Calculated properties

Task: estimate the r2SCAN + transition-state theory result for H_i in a-Ga-Zn-O (Ga:Zn = 1:2) (remark: a learned potential made the glass; the activation energy is too high, to judge by measurements).
Answer: standard deviation over samples of the activation energy of the defect's diffusivity (charge +1, 100 to 400 °C) 0.16 eV

Q: What does HISS + transition-state theory with r2SCAN prefactors give for H_i in a-In-Zn-O (In:Zn = 1:5) (remark: a learned potential made the glass; the activation energy is too high, to judge by measurements)?
A: The standard deviation over samples of the activation energy of the defect's diffusivity (charge +1, 100 to 400 °C) is 0.20 eV.

Task: estimate the HISS + transition-state theory with r2SCAN prefactors result for H_i in a-In-W-O (In:W = 5:1) (remark: a learned potential made the glass; the activation energy is too high, to judge by measurements on In-Ga-Zn oxides).
Answer: standard deviation over samples of the activation energy of the defect's diffusivity (charge +1, 100 to 400 °C) 0.24 eV